Calculated properties

Compound, Space group, Case, Functional, Remark, Result
MnNiGe(001) slab, Pnma, 10.5 Å slab, PBEsol, -, DOS within ~0.2 eV of EF 0.570 states/eV per atom; electron spin polarization in an energy window around EF -18.63 %; max. atomic spin moment ms 3.474 Bohr magnetons
Pt3PdS8, R-3m, "sheet, 1 layer", HLE17, -, electron affinity (EA) 6.49 eV
CoNi₂Sn₄, R-3m, "substitutional Mn on the Ni site, 1 out of 8", PBEsol, -, ΔE_sub 1.04 eV
InN, -, "neutral In vacancy, 36-atom simulation cell", PBEsol, -, net magnetic moment of the simulation cell (spin only) 2.968 Bohr magnetons; max. atomic spin moment ms 0.431 Bohr magnetons
Ir₄Ni₅, I4/mmm, -, HSE06, -, DOS within ~0.4 eV of EF 0.869 states/eV per atom
Sr3SiO5, I4/mcm, "K substituting for Sr (8-fold site), 1 in 12", TASK, -, net magnetic moment of the simulation cell (spin only) 1 Bohr magnetons; max. atomic spin moment ms 0.290 Bohr magnetons
TaMo₂WSe₈, Pmm2, -, GFN1-xTB (tight binding), -, compression modulus 51 GPa
Hf₂TaTe₆, C2/m, "free-standing 2D crystal, 2L", r2SCAN+D3(BJ), -, DOS within ~0.2 eV of EF 0.409 states/eV per atom
Ta2VFe3, R-3m, "neutral V-on-Fe antisite, 24-atom cell", PBEsol+DMFT, -, highest long-lived on-site d-electron moment in the paramagnetic (PM) phase 0.633 Bohr magnetons; largest unscreened (instantaneous) d-shell local moment 1.901 Bohr magnetons
TiTaGe(001) slab, I4/mmm, 7.1 Å slab, r2SCAN, -, electron work function 3.67 eV
Ag₅Cu₃, P4mm, -, r2SCAN, -, length of lattice vector a 2.881 Å; length of lattice vector c 14.57 Å
ordered In₀.₂Al₀.₈N, I-4, "substitutional O on the N site (next to 3 Al and 1 In), 1 out of 20", r2SCAN, -, length of lattice vector a 7.094 Å; length of lattice vector c 4.514 Å; mean dopant–neighbour distance over the 4 closest atoms 2.018 Å; relative change in volume per atom 0.635 %
Rb₂SrSn₂Se₄(010) slab, C2/m, 8.4 Å slab, r2SCAN, -, electron affinity (EA) 2.68 eV
Ta₂Te₃, C2/m, "free-standing 2D crystal, 1L nanosheet", r2SCAN+D3(BJ), -, DOS within ~0.2 eV of EF 0.376 states/eV per atom
ordered WSe₀.₅Te₁.₅, -, "substitutional Mo on the W site (next to 2 Se and 4 Te) in a sheet, 1 out of 12", r2SCAN, doubtful, IP 5.09 eV
TiAgCuAl, F-43m, -, PBEsol, -, DOS within ~0.4 eV of EF 0.578 states/eV per atom
BiTe₂, C2/m, "free-standing 2D crystal, 1L nanosheet", HSE06+D3(BJ), -, me* 0.19 m_0
La₂PdZn, P2₁/m, -, r2SCAN, -, DOS within ~0.4 eV of EF 0.907 states/eV per atom
Fe₃Ni, I4/mmm, -, PBEsol, -, DOS within ~0.4 eV of EF 1.363 states/eV per atom; electron spin polarization in an energy window around EF -6.23 %; max. atomic spin moment ms 2.452 Bohr magnetons
WPd2, Immm, "neutral Pd-on-W antisite, 27-atom cell, Pd-rich", PBEsol, -, E_f -0.06 eV
TaVCo₁₀Cu₄, Cmmm, -, BEEF-vdW, doubtful: it includes the strain energy of another functional's geometry, energy relative to the composition-weighted average of VCo₅Cu₂ and TaCo₅Cu₂ in their I4/mmm forms 0.564 meV per atom
Pt₄In(001) slab, Imma, 20.8 Å slab, r2SCAN+D3(BJ)-ATM+SOC, doubtful: it includes the strain energy of another functional's geometry, specific surface energy 2.00 J/m^2
W₂Co₃Pt₄(100) slab, C2/m, 12.1 Å slab, r2SCAN, -, magnetic moment per atom 0.39 μ_B/atom
W3PN2, P-62c, -, mBEEF, doubtful: the cell and its end members may not have kept one structure, energy relative to the composition-weighted average of WN and WP in their P-6m2 forms 266.4 meV per atom